Calculated properties

Task: estimate the r2SCAN+rVV10 result for ordered Mg0.75Cd0.25S (space group Pm-3m, cubic).
Answer: V/N 18.2 Å^3/atom

Q: What does r2SCAN+rVV10 give for BaTaO3 (space group Pm-3m, cubic)?
A: The heat of formation is -3.22 eV atom⁻¹.

Q: What does DFT-r2SCAN give for MgZn2CrN4 (space group I-42m, tetragonal)?
A: The mass density is 4.77 g/cc, the decomposition energy (negative if stable) is 9 meV/atom and the cohesive energy is 3.88 eV atom⁻¹.

Q: What does r2SCAN+rVV10 give for Hf2Ir2SnTe (space group P-4m2, tetragonal)?
A: The V/N is 20.7 Å^3/atom.

Task: estimate the DFT-r2SCAN result for IrCu2Be15 (space group Imm2, orthorhombic).
Answer: magnetization M 0.00 μB per atom

Q: What does r2SCAN+rVV10 give for Ba2BiInSeS4 (space group Cmc2_1, orthorhombic)?
A: The decomposition energy (negative if stable) is -5 meV/atom.

Q: What does DFT-r2SCAN give for BeB2O4 (space group R-3)?
A: The heat of formation is -2.69 eV atom⁻¹.

Task: estimate the DFT-r2SCAN result for the (111) surface of Fe3Pd4 (space group C2/m).
Answer: surface energy 1.79 J m-2

Q: What does r2SCAN+rVV10 give for the (001) SbI surface (space group C2/m, monoclinic)?
A: The surface energy is 0.14 J m-2.

Task: estimate the DFT-r2SCAN result for BeGaAl2GeN5 (space group Cmc2_1, orthorhombic).
Answer: mass density 4.50 g/cc, decomposition energy (negative if stable) 39 meV/atom and cohesive energy 5.21 eV atom⁻¹

Q: What does DFT-r2SCAN give for ScAsTe (space group P4/nmm, tetragonal)?
A: The V/N is 22.4 Å^3/atom.

Q: What does DFT-r2SCAN give for BaTa2O3(PO4)2 (space group R-3m, rhombohedral)?
A: The compression modulus is 88 GPa.

Q: What does r2SCAN+rVV10 give for La3BiN (space group Cmcm)?
A: The heat of formation is -1.15 eV atom⁻¹.

Task: estimate the r2SCAN+rVV10 result for K3Ni5ZnAs6 (space group Imm2, orthorhombic).
Answer: heat of formation -0.40 eV atom⁻¹

Task: estimate the DFT-r2SCAN result for Fe6CoAl (space group P4/mmm, tetragonal).
Answer: shear modulus of elasticity 91 GPa and Young modulus 232 GPa

Task: estimate the r2SCAN+U result for MoO3 (space group P6_3/m, hexagonal).
Answer: shear modulus of elasticity 28 GPa and Young modulus 69 GPa

Experiment gives Sb (phase not stated) a density of 6.691 g/cm³ (298 K, compressed).
Q: What does r2SCAN+D4 give for Sb (space group Pm-3m, cubic)?
A: The mass density is 6.97 g/cc and the density of states at the Fermi level is 0.461 per eV per atom.

Q: What does the study of doping limits (r2SCAN, against HSE06's band edges) give for B20 RuGe (space group P2_13, cubic)?
A: The CBM energy minus n-type Fermi-level pinning energy is 0.01 eV and the Fermi-level limit for hole doping, measured upward from the top of the valence band is -1.23 eV.

Task: estimate the HSE06+D3 result for Cs3LiAg2TeS2 (space group Cmcm, orthorhombic).
Answer: calculated Eg 1.92 eV

Task: estimate the r2SCAN+rVV10 result for the silver interstitial (Ag_i) in Li3VSe4 (space group I-42m, tetragonal).
Answer: net cell magnetic moment change ΔM for one added Ag atom 1 Bohr magnetons

Q: What does r2SCAN+rVV10 give for ordered Ga0.5Al0.5Sb (space group Pmn2_1, orthorhombic)?
A: The compression modulus is 57 GPa.

Task: estimate the HSE06+D3 result for InNHF (space group Pmn2_1, orthorhombic).
Answer: magnetization M 0.00 μB per atom

Task: estimate the a learned potential, on slabs that it relaxed and DFT didn't result for KSr2LaGe2Se2S6 (space group P2_1/m, monoclinic).
Answer: average surface energy of the equilibrium crystal shape from slabs relaxed with a machine-learned potential rather than DFT 0.34 J m-2, surface area share of the dominant form in the equilibrium morphology (slabs relaxed by ML potential, not DFT) 40 %, Wulff shape flatness (MLIP-relaxed slabs, no DFT relaxation) 1.73, equilibrium crystal shape (ECS) elongation from MLFF-relaxed slabs without DFT relaxation 1.48 and Wulff shape sphericity (MLIP-relaxed slabs, no DFT relaxation) 0.81

Q: What does DFT-r2SCAN give for the (112) surface of TiAu2 (space group I4/mmm)?
A: The surface energy is 1.59 J m-2.

Q: What does DFT-r2SCAN give for the (1-10) Ba16CuHf3O24 surface (space group P-1, triclinic)?
A: The surface energy is 0.59 J m-2.

Measurements on AlAsO4 (alarsite, P3121) find a density of 3.32 g/cm³.
Task: estimate the r2SCAN+rVV10 result for AlAsO4 (space group I4_1md, tetragonal).
Answer: mass density 5.15 g/cc, decomposition energy (negative if stable) 12 meV/atom and cohesive energy 5.26 eV atom⁻¹

Q: What does r2SCAN+U give for Ca5ZnFe6Te6O36 (space group P3, trigonal)?
A: The heat of formation is -1.72 eV atom⁻¹.

Task: estimate the DFT-r2SCAN result for Cu3ZnGa2Si5AsP12 (space group I-4).
Answer: mass density 3.68 g/cc, decomposition energy (negative if stable) 28 meV/atom and cohesive energy 3.87 eV atom⁻¹

Q: What does r2SCAN+rVV10 give for alpha-BaTi(PO4)2?
A: The heat of formation is -3.02 eV atom⁻¹.

Q: What does DFT-r2SCAN give for the hydrogen interstitial (H_i) in TaMo5N9 (space group Cm, monoclinic) (remark: in a cell of 30 atoms)?
A: The binding energy (BE) of one additional H atom is 1.09 eV and the V(host + one H atom) − V(host) is 0.8 Å³.

Task: estimate the DFT-r2SCAN result for Si4B4O7N4H2 (space group C2, monoclinic).
Answer: magnetization M 0.00 μB per atom

Q: What does DFT-PBEsol give for Ag2Ti4O9 (space group P-1, triclinic)?
A: The mass density is 4.88 g/cc and the decomposition energy (negative if stable) is 37 meV/atom.